Computed values

indium sulfide (space group C2/m, #12) was studied in r²SCAN, where its nearest-neighbour bond length d(In–S) equals 2.57 angstrom.